r2SCAN+rVV10 with PBEsol's Born charges and ε∞ predicts that halite-structure MgO with 1 B plus 1 Li on the Mg sublattice, 16 formula units per cell (stress-free monoclinic cell (Cm), most stable ordering examined, a ≤ b ≤ c in pseudocubic notation, constant-strain values for one domain at 0 K) (remark: not checked against measurements; r2SCAN+rVV10 misses the rise in permittivity seen in real (Be,Mg)O films) has a permittivity between fields of ±1 MV/cm (along c) of 10.0, a polarization induced by 1 MV/cm (along c) of 0.80 μC/cm² and an energy density stored at 1 MV/cm (along c) of 0.40 J/cm³.
r2SCAN+rVV10 with PBEsol's Born charges and ε∞ predicts that Sn-doped SrZrO₃ perovskite (6 Sn replacing Zr per 8 f.u.) (one stress-free quasi-random supercell, space group: P21/m, pseudocubic axes: a ≤ b ≤ c, single domain, temperature: 0 K, strain: fixed) (remark: not checked against measurements) has a permittivity between fields of ±1 MV/cm (along c) of 19.6, a polarization induced by 1 MV/cm (along c) of 1.65 μC/cm² and an energy density stored at 1 MV/cm (along c) of 0.82 J/cm³.
DFT (LDA) predicts that a (100) TiO₂/HfO₂ SL (anatase) (2 and 1 cation planes in turn, stress-free, space group C2/m, the ideal anatase cell's axes, single domain at 0 K and fixed strain) (remark: the same calculation in r2SCAN+rVV10 missed its lab check; functionals give different space groups) has a permittivity between fields of ±1 MV/cm (normal to the layers) of 40.9, a polarization induced by 1 MV/cm (normal to the layers) of 3.53 μC/cm² and an energy density stored at 1 MV/cm (normal to the layers) of 1.75 J/cm³.
DFT (LDA) gives anatase TiO₂ co-doped with 1 In and 1 V on Ti sites per 16 formula units (stress-free P1 cell, most stable atomic arrangement found, axes from the ideal anatase lattice (a ≤ b), evaluated for a single domain at 0 K with strain clamped) (remark: the same calculation in r2SCAN+rVV10 missed its lab check; seems to include a switch that may be irreversible; the cell is polar, so this may be a frozen ferroelectric's response) a permittivity between fields of ±1 MV/cm (along a) of 98.1, a polarization induced by 1 MV/cm (along a, in the stiffer sense) of 5.29 μC/cm², an energy density stored at 1 MV/cm (along a, in the stiffer sense) of 2.49 J/cm³, a polarization induced by 1 MV/cm (along a, in the softer sense) of 11.91 μC/cm² and an energy density stored at 1 MV/cm (along a, in the softer sense) of 3.10 J/cm³.
r2SCAN+rVV10 with PBEsol's Born charges and ε∞ predicts that rutile TiO2 with 1 Y for Ti and 1 V for Ti in 16 formula units (lowest arrangement found, stress-free, space group P1, the ideal rutile cell's axes a ≤ b, single domain at 0 K and fixed strain) (remark: this method missed its lab check; the rutile cell can't hold a distortion that may lower it; the cell is polar, so this may be a frozen ferroelectric's response; undoped rutile TiO2 comes out much too soft) has a permittivity between fields of ±1 MV/cm (along c) of 241, a polarization induced by 1 MV/cm (along c, in the stiffer sense) of 18.40 μC/cm², an energy density stored at 1 MV/cm (along c, in the stiffer sense) of 8.65 J/cm³, a polarization induced by 1 MV/cm (along c, in the softer sense) of 24.04 μC/cm² and an energy density stored at 1 MV/cm (along c, in the softer sense) of 12.09 J/cm³.
r2SCAN+rVV10 with PBEsol's Born charges and ε∞ predicts that a (110) superlattice of perovskite BaTiO3 and BaSnO3 (2 and 2 cation planes in turn, stress-free, space group Pma2, pseudocubic axes a ≤ b, single domain at 0 K and fixed strain) (remark: this method missed its lab check; the cell is polar, so this may be a frozen ferroelectric's response) has a permittivity between fields of ±1 MV/cm (normal to the layers) of 31.9, a polarization induced by 1 MV/cm (normal to the layers) of 2.73 μC/cm² and an energy density stored at 1 MV/cm (normal to the layers) of 1.37 J/cm³.
DFT-PBEsol gives rock-salt MgO with 1 Li for Mg and 1 F for O in 16 formula units (lowest arrangement found, stress-free, space group I4mm, pseudocubic axes a ≤ b ≤ c, single domain at 0 K and fixed strain) (remark: not checked against measurements; r2SCAN+rVV10 misses the rise in permittivity seen in real (Be,Mg)O films) a permittivity between fields of ±1 MV/cm (along c) of 10.5, a polarization induced by 1 MV/cm (along c) of 0.84 μC/cm² and an energy density stored at 1 MV/cm (along c) of 0.42 J/cm³.
DFT-PBEsol predicts that perovskite SrTiO3 with 1 Pb for Sr in 8 formula units (stress-free, space group R3, pseudocubic axes a ≤ b ≤ c, single domain at 0 K and fixed strain) (remark: the same calculation in r2SCAN+rVV10 missed its lab check; seems to include a switch that may be irreversible; the cell is polar, so this may be a frozen ferroelectric's response; omits the quantum motion that keeps real SrTiO3 non-polar) has a permittivity between fields of ±1 MV/cm (along c) of 294, a polarization induced by 1 MV/cm (along c, in the stiffer sense) of 9.66 μC/cm², an energy density stored at 1 MV/cm (along c, in the stiffer sense) of 4.21 J/cm³, a polarization induced by 1 MV/cm (along c, in the softer sense) of 42.25 μC/cm² and an energy density stored at 1 MV/cm (along c, in the softer sense) of 5.32 J/cm³.
DFT-PBEsol gives Zr-doped PbTiO₃ perovskite (6 Zr replacing Ti per 8 f.u.) (one special quasirandom structure, stress-free, SG Cc, pseudocubic axes a ≤ b ≤ c, single domain, 0 K, clamped) (remark: not checked against measurements; the cell is polar, so this may be a frozen ferroelectric's response) a permittivity between fields of ±1 MV/cm (along b) of 109, a polarization induced by 1 MV/cm (along b, in the stiffer sense) of 7.50 μC/cm², an energy density stored at 1 MV/cm (along b, in the stiffer sense) of 3.55 J/cm³, a polarization induced by 1 MV/cm (along b, in the softer sense) of 11.69 μC/cm² and an energy density stored at 1 MV/cm (along b, in the softer sense) of 6.49 J/cm³.